Computed values

Crystal & Space group & System & Theory & Remark & Result \\
\hline
Re at the Cu(111)/TaN(0001) coincidence interface with N-terminated WC-type TaN & - & area per solute 0.66 nm², supercell with 4:3 surface cells, rotation angle 30°, in-plane strains in TaN of -0.6% and -0.6% & RPBE & not checked against measurements; an idealized interface, with no sites tried inside the TaN & E$_{seg}$ at the most favorable segregation site, relative to a substitutional site in bulk Cu (negative if bound) -0.91 eV \\
trinickel silicide & Pm$\bar{3}$m, No. 221 & Ar trapped at a vacancy of Ni, 11 Ni and 1 Si around Ar, one Si relocated from its own site to the Ni sublattice, vacancy creation counted, references Ar(g) and pure Ni & RPBE on rescaled r²SCAN geometries & not checked against measurements & solution energy without ZPE correction 8.55 eV; energy of solution corrected for zero-point vibrations using r2SCAN frequencies 8.59 eV \\
α-cristobalite SiO$_2$(101) at a hydroxyl coverage of 4.9 nm⁻² (one OH per silanol Si) & - & reaction O-Si(SiCl3)Cl2* + H2O + NH3 → O-Si(SiCl3)Cl(OH)* + NH3·HCl (co-reactant's ligand exchange; following O-H* + Si2Cl6 → O-Si(SiCl3)Cl2* + HCl; the grafted Si is bonded to one O of the surface; SiCl3 = trichlorosilyl), 1.63 nm² surface cell & r²SCAN+rVV10 & - & TS bond length of the new Si-O bond 2.33 angstrom; TS bond length of the scissile O-H bond 1.02 angstrom; TS bond length of the scissile Si-Cl bond 2.07 angstrom \\
gallium substituting for hafnium near the interface of amorphous HfO$_2$ on amorphous InGaZn$_4$O$_7$ & - & at a depth of 1.0 Å in amorphous HfO$_2$ from interface 1, 7-fold coordinated by O & HSE06 & one site in one model; this method missed its lab check & 17O isotropic hyperfine interaction at the main spin-bearing atom, charge state 0 -51.9 MHz \\